LAK run on Na2MgSe2 in Ibam, No. 72, uniaxial [001] strain of +1.2% finished: electron effective mass = 0.25 m₀
DFT (LDA) run on Co5N8 in F-43m, No. 216 (remark: doubtful: it includes the strain energy of another functional's geometry) finished: E_form = 0.1 eV atom⁻¹
DFT-PBE run on BaSnP2O8 in C2/m, No. 12, uniaxial [010] strain of -1.5% (remark: without LO-TO splitting) finished: highest Γ-point phonon frequency = 1133 cm^-1
DFT-PBE run on Hf2CN in P4/mmm, No. 123, under biaxial strain of +3% in the (100) plane, other dimensions fixed finished: electronic density of states near the Fermi level (within about 0.2 eV) = 0.238 states/eV per atom, avg. Fermi velocity v_F = 8.572 10⁵ m/s, avg. in-plane stress (+ = tension) = 16.55 GPa